DFT results

slab model of the orthorhombic Pca21 Hf₀.₅Zr₀.₅O₂ (101) surface (free-standing, 4 cation layers), clean slab, c as the polar axis, Hf layers alternating with Zr layers by LDA on r²SCAN+rVV10 geometries (remark: not checked against measurements; it may have no barrier to the lower form; only metastable) -> vacuum level difference between the polar faces (positive minus negative) -0.87 eV
a free-standing (011) film of 8 cation layers cut from polar orthorhombic (Pca21) ZrO2, polar axis c, with 3 × (O replaced by 2 F) on each face per 38 Å² cell by LDA on r²SCAN+rVV10 geometries (remark: not checked against measurements) -> vacuum level difference between the polar faces (positive minus negative) -0.32 eV
5-cation-layer free-standing R3 HfO₂(111) slab, indexed on a 5.1 × 5.1 × 5.1 Å cell, with 2 × (O replaced by NH) on each face per 44 Å² cell, faces named by its polarization as cut by r²SCAN on r²SCAN+rVV10 geometries (remark: not checked against measurements; the film left that phase as it relaxed, and what it became depends on the search; sensitive to the arrangement of H) -> vacuum level difference between the polar faces (positive minus negative) 0.00 eV